Computed values

* MnFe6B2 (space group Immm): r2SCAN meta-GGA d(log moment)/d(log volume) 0.75, B 168 GPa
* Mn3Ni (space group P63/mmc): r2SCAN meta-GGA d(log moment)/d(log volume) 0.65, B 112 GPa